Calculated properties

With vdW-DF3-opt2, we obtain for Zr3S2Te4 in P3m1 an enthalpy of formation of -1.2 eV atom⁻¹.
With r2SCAN, we obtain for tetragonal Ni₂V₃ in No. 139 (uniaxially strained by +2% along [001], zero transverse strain) a density of electronic states g(E) within roughly 0.2 eV on either side of the Fermi level of 0.869 states/eV per atom, a strain energy of 5.665 meV per atom and a longitudinal stress in uniaxial tension (+) or compression (−) of 7.389 GPa.
Calculations on monoclinic Pd₄HfLu₃ in No. 8 with r2SCAN (remark: without LO-TO splitting) yield an ω_max(Γ) of 162 cm^-1.
With PBEsol, we obtain for In2TlAl2Sb5 in Imm2 (at 1.5 GPa) a frequency of the lowest Γ-point optical mode (negative values denote imaginary frequencies) of 19.85 cm^-1.
With r2SCAN, we obtain for K4BaSnSe2Te2 in Pm an enthalpy of formation of -1.2 eV atom⁻¹.
With PBEsol, we obtain for trigonal Ni₂ScCaAs₂ in No. 164 a density of electronic states g(E) within roughly 0.2 eV on either side of the Fermi level of 0.764 states/eV per atom, an isotropic shear modulus μ (Hill approximation) of 42.73 GPa, a VRH-averaged elastic modulus E of 111.7 GPa, an elastic stiffness c11 of 201.5 GPa, an elastic stiffness c12 of 100.3 GPa and an elastic stiffness c13 of 68.72 GPa.
Calculations on orthorhombic Al₃Cu₂AuZrSc₂ in No. 38 with r2SCAN+SOC yield an average volume per atom of 17 A^3/atom.
Calculations on cubic HfCo₂Sc in No. 225 with r2SCAN yield a frequency of the lowest Γ-point optical mode (negative values denote imaginary frequencies) of 170.0 cm^-1.
With HSEsol, we obtain for L12 Pd₃Cr (remark: not the ground state) an average volume per atom of 14 A^3/atom.
With HSE06, we obtain for tetragonal AlGaAu₂Ca in No. 119 (fixed CaZn₂GaAl cell) a density of electronic states g(E) within roughly 0.2 eV on either side of the Fermi level of 0.421 states/eV per atom.
Calculations on orthorhombic NbHfSi in No. 46 with PBEsol (remark: without LO-TO splitting) yield an ω_max(Γ) of 385 cm^-1.
With PBEsol, we obtain for spinel CdAl2O4 in Fd-3m (+4.5% shear strain between [110] and [001]) a static k value of 10.